DFT results

With DFT-r2SCAN, we obtain for a Zn atom (bonded to 4 O at 1.89 to 2.11 Å) (the highest in coupling of 3 such) in InGaZnO$_{4}$ quenched into the amorphous state at 270 K ps⁻¹ (sample 8, generated by quenching, no defect introduced) (remark: such values missed their lab check; a learned potential made the glass) a ⁶⁷Zn C_Q of 32.5 MHz and an electric-field-gradient (EFG) asymmetry η of 0.36.